Compound  Space group  Case  Functional  Remark  Result
C1 Mo2  Pbcn, #60  Na_i migration, setting with a shortest and b longest  r2SCAN  not checked against measurements  migration barrier Em (∥ [001]) 0.80 eV; activation energy for migration in three dimensions 2.19 eV; transition-state solution energy of Na, highest saddle, vs. elemental bulk Na 7.24 eV
N1 Ta1  P-62m, #189  Si_i migration  optB86b-vdW on r²SCAN geometries  not checked against measurements; a lower path may be missing  migration barrier Em (∥ [001]) 3.21 eV; upper-bound activation energy for migration in three dimensions 3.45 eV; diffusion barrier between interstitial sites, excluding paths that rest on a host atom's site 0.94 eV
Ir1 O2  P4_2/mnm, #136  Ga diffusing by the vacancy mechanism, Ir-site substitutional–vacancy pair, vacancy also on the Ir site  PBEsol on r²SCAN geometries  not checked against measurements; activation energies built on it missed their lab check  activation energy for migration in three dimensions 4.75 eV; highest transition-state energy among the impurity hops, referenced to the ground-state impurity–vacancy complex 3.05 eV
Rh1 Si1  Pnma, #62  In_i migration, c > a > b  r2SCAN  not checked against measurements  migration barrier Em (∥ [010]) 2.06 eV; activation energy for migration in three dimensions 2.17 eV; transition-state solution energy of In, highest saddle, vs. elemental bulk In 5.66 eV
diffusion of the pair of substitutional Cl and a vacancy on Si sites along the Σ11 (113)[1-10] symmetric tilt grain boundary in fluorite NiSi2  -  -  r2SCAN  not checked against measurements  [1-10] migration barrier 1.74 eV; [33-2] migration barrier 2.49 eV; migration barrier along the easiest direction, referenced to bulk -0.06 eV; migration barrier in the easiest direction minus the bulk's, plus the segregation energy -1.09 eV
C1 Hf1  Fm-3m, #225  Sn diffusing by the vacancy mechanism, C-site substitutional–vacancy pair, vacancy also on the C site  r2SCAN  not checked against measurements; activation energies built on it missed their lab check  activation energy for migration in three dimensions 3.66 eV; highest transition-state energy among the impurity hops, referenced to the ground-state impurity–vacancy complex 2.72 eV
WSi2  I4/mmm  Cd migration by the interstitial mechanism  r2SCAN  not checked against measurements; a lower, disordered structure isn't counted  migration energy in the (001) plane 1.19 eV; upper-bound activation energy for migration in three dimensions 3.47 eV
Σ3 (112)[1-10] symmetric tilt grain-boundary diffusion of interstitial F in CsCl-type NiAl  -  -  PBEsol  not checked against measurements  [1-10] migration barrier 0.76 eV; [11-1] migration barrier 0.84 eV; migration barrier along the easiest direction, referenced to bulk 0.52 eV; migration barrier in the easiest direction minus the bulk's, plus the segregation energy -0.29 eV